1. HfGeS4 (space group P2/m): r2SCAN+rVV10 crystallographic density D_x 4.58 g/cm3, energy relative to the most stable decomposition products 27 meV atom⁻¹, cohesive energy 4.92 eV/atom
2. K7AgSc8Cl16F16 (space group Fmm2): r²SCAN crystallographic density D_x 2.52 g/cm3, energy relative to the most stable decomposition products 10 meV atom⁻¹, cohesive energy 4.71 eV/atom
3. Ti10Al3Ge3 (space group P-62m): r²SCAN crystallographic density D_x 4.90 g/cm3, energy relative to the most stable decomposition products 33 meV atom⁻¹, cohesive energy 4.86 eV/atom, D(E_F) 0.40 per eV per atom
4. TbNiCd (space group Cmcm): r²SCAN crystallographic density D_x 9.07 g/cm3, energy relative to the most stable decomposition products -14 meV atom⁻¹, D(E_F) 0.63 per eV per atom
5. Na2HfCl6 (space group C2/m): r2SCAN+rVV10 crystallographic density D_x 3.21 g/cm3, energy relative to the most stable decomposition products 216 meV atom⁻¹, cohesive energy 3.85 eV/atom
6. Cu3TaTe2Se2 (space group P3m1): HSE06+D3 crystallographic density D_x 8.21 g/cm3, energy relative to the most stable decomposition products 150 meV atom⁻¹
7. Ni3RhAs3Te2 (space group R3m): r²SCAN crystallographic density D_x 7.67 g/cm3, cohesive energy 3.92 eV/atom, D(E_F) 0.547 per eV per atom
8. Ta4SiSb2 (space group I4/mcm): r²SCAN crystallographic density D_x 12.49 g/cm3, energy relative to the most stable decomposition products 31 meV atom⁻¹, cohesive energy 6.29 eV/atom, D(E_F) 0.59 per eV per atom